First-principles data

| Formula | Symmetry | Theory | Remark | Result |
|---|---|---|---|---|
| hexagonal Sc$_{3}$Pd$_{2}$AlGa$_{3}$ | P$\bar{6}$, No. 174 | SevenNet-0 (machine-learned potential) | - | elastic constant C44 28.40 GPa; highest zone-centre vibration of the computed cell 236.8 cm⁻¹; Poisson's ratio (Hill average) 0.418; longitudinal speed of sound in a polycrystal 4.140 km/s; transverse speed of sound in a polycrystal 1.553 km/s; elastic Debye temperature 200.7 K |
| CaZn4Al2 | I4/mmm | MACE-MPA-0 (machine-learned potential) | - | elastic constant C44 17.66 GPa; Poisson's ratio (Hill average) 0.359; longitudinal speed of sound in a polycrystal 3.971 km/s; transverse speed of sound in a polycrystal 1.862 km/s; elastic Debye temperature 240.3 K |
| tetragonal Pt$_{5}$Ni$_{4}$ | I4/mmm, No. 139 | PET-OMat-S (machine-learned potential) | - | elastic constant C44 102.8 GPa; Poisson's ratio (Hill average) 0.343; longitudinal speed of sound in a polycrystal 4.400 km/s; transverse speed of sound in a polycrystal 2.150 km/s; elastic Debye temperature 300.8 K |
| rhombohedral Co$_{2}$PtNi$_{2}$ | R$\bar{3}$m, No. 166 | PET-OMat-S (machine-learned potential) | - | elastic constant C44 83.76 GPa; Poisson's ratio (Hill average) 0.278; longitudinal speed of sound in a polycrystal 5.276 km/s; transverse speed of sound in a polycrystal 2.927 km/s; elastic Debye temperature 422.9 K |
| tetragonal MgSc$_{2}$Ir | P4/mmm, No. 123 | PET-OMAD-S (machine-learned potential) | doubtful: it relaxed to a cell whose proportions differ from the given one's by over 8% | elastic constant C44 58.51 GPa; Poisson's ratio (Hill average) 0.310; longitudinal speed of sound in a polycrystal 3.938 km/s; transverse speed of sound in a polycrystal 2.068 km/s; elastic Debye temperature 254.9 K |
| trigonal Ba$_{6}$NiCu | P$\bar{3}$1c, No. 163 | SevenNet-l3i5 (machine-learned potential) | - | elastic constant C44 9.62 GPa; Poisson's ratio (Hill average) 0.335; longitudinal speed of sound in a polycrystal 3.283 km/s; transverse speed of sound in a polycrystal 1.634 km/s; elastic Debye temperature 146.0 K |
| TiP2O6F2 | P-3 | SevenNet-l3i5+D3(BJ) (machine-learned potential) | - | elastic constant C44 18.42 GPa; Poisson's ratio (Hill average) 0.143 |
| SrPd3Ga | P4/nmm | MACE-MPA-0 (machine-learned potential) | - | elastic constant C44 32.45 GPa; highest zone-centre vibration of the computed cell 255.8 cm⁻¹; Poisson's ratio (Hill average) 0.344; longitudinal speed of sound in a polycrystal 3.829 km/s; transverse speed of sound in a polycrystal 1.867 km/s; elastic Debye temperature 228.7 K |
| HgZnSe2 | I-42d | Stillinger-Weber (force field) | - | elastic constant C44 28.80 GPa; Poisson's ratio (Hill average) 0.329; longitudinal speed of sound in a polycrystal 3.571 km/s; transverse speed of sound in a polycrystal 1.804 km/s; elastic Debye temperature 205.0 K |
| trigonal AgCu$_{3}$Al$_{2}$ | P3m1, No. 156 | PET-OMAD-S (machine-learned potential) | - | elastic constant C44 38.44 GPa; Poisson's ratio (Hill average) 0.344; longitudinal speed of sound in a polycrystal 4.980 km/s; transverse speed of sound in a polycrystal 2.426 km/s; elastic Debye temperature 340.2 K |
| hexagonal Zr$_{3}$RhCo$_{2}$Ga$_{3}$ | P$\bar{6}$2m, No. 189 | PET-OMat-S (machine-learned potential) | - | elastic constant C44 89.70 GPa; Poisson's ratio (Hill average) 0.309; longitudinal speed of sound in a polycrystal 5.312 km/s; transverse speed of sound in a polycrystal 2.795 km/s; elastic Debye temperature 368.2 K |
| Ti2Ni3Cu3 | R32 | EAM (force field) | - | elastic constant C44 42.13 GPa; Poisson's ratio (Hill average) 0.416; longitudinal speed of sound in a polycrystal 4.250 km/s; transverse speed of sound in a polycrystal 1.610 km/s; elastic Debye temperature 230.2 K |
| Ti4MoCo3 | P4/mmm | EAM (force field) | - | elastic constant C44 86.54 GPa; Poisson's ratio (Hill average) 0.343; longitudinal speed of sound in a polycrystal 5.549 km/s; transverse speed of sound in a polycrystal 2.716 km/s; elastic Debye temperature 369.1 K |
| rhombohedral BaCoF$_{6}$ | R$\bar{3}$m, No. 166 | DFT-PBEsol | doubtful | elastic constant C44 17.72 GPa; Poisson's ratio (Hill average) 0.319; longitudinal speed of sound in a polycrystal 4.269 km/s; transverse speed of sound in a polycrystal 2.199 km/s; elastic Debye temperature 309.3 K |
| tetragonal Ag$_{8}$Sn | I4/mmm, No. 139 | SevenNet-l3i5 (machine-learned potential) | - | elastic constant C44 16.65 GPa; highest zone-centre vibration of the computed cell 130.5 cm⁻¹; Poisson's ratio (Hill average) 0.419; longitudinal speed of sound in a polycrystal 3.245 km/s; transverse speed of sound in a polycrystal 1.211 km/s; elastic Debye temperature 154.1 K |
| tetragonal Rh$_{4}$CoNi$_{4}$ | I4/mmm, No. 139 | PET-OMat-S (machine-learned potential) | - | elastic constant C44 139.0 GPa; Poisson's ratio (Hill average) 0.281; longitudinal speed of sound in a polycrystal 5.606 km/s; transverse speed of sound in a polycrystal 3.092 km/s; elastic Debye temperature 443.7 K |
| Zr2Pd4ZnAl | P-3m1 | PET-OMat-S (machine-learned potential) | - | elastic constant C44 35.58 GPa; Poisson's ratio (Hill average) 0.354; longitudinal speed of sound in a polycrystal 4.881 km/s; transverse speed of sound in a polycrystal 2.323 km/s; elastic Debye temperature 300.5 K |
| hexagonal BaAu$_{2}$Sn | P6$_{3}$/mmc, No. 194 | PET-OMat-S (machine-learned potential) | - | elastic constant C44 15.86 GPa; Poisson's ratio (Hill average) 0.335 |
| tetragonal Cu$_{2}$CrS$_{4}$ | P$\bar{4}$2m, No. 111 | rVV10 | - | elastic constant C44 6.58 GPa; Poisson's ratio (Hill average) 0.287 |
| trigonal ordered PtS$_{0.8}$Se$_{1.2}$ | P3m1, No. 156 | PET-MAD-S 1.6+D3(BJ) (machine-learned potential) | - | elastic constant C44 23.36 GPa; Poisson's ratio (Hill average) 0.251 |
| monoclinic BaCu$_{2}$Ge | C2/m, No. 12 | SevenNet-l3i5 (machine-learned potential) | - | elastic constant C44 9.30 GPa; Poisson's ratio (Hill average) 0.337; longitudinal speed of sound in a polycrystal 3.591 km/s; transverse speed of sound in a polycrystal 1.779 km/s; elastic Debye temperature 210.8 K |
| rhombohedral zinc metastannate | R32, No. 155 | rigid-ion Morse (force field) | - | elastic constant C44 74.65 GPa; Poisson's ratio (Hill average) 0.296 |
| rhombohedral Co$_{3}$PdNi | R3m, No. 160 | PET-OMat-S (machine-learned potential) | - | elastic constant C44 72.95 GPa; Poisson's ratio (Hill average) 0.294 |
| cubic IrPTe | P2$_{1}$3, No. 198 | DFT-PBEsol | - | elastic constant C44 89.08 GPa; Poisson's ratio (Hill average) 0.245; longitudinal speed of sound in a polycrystal 5.458 km/s; transverse speed of sound in a polycrystal 3.172 km/s; elastic Debye temperature 398.3 K |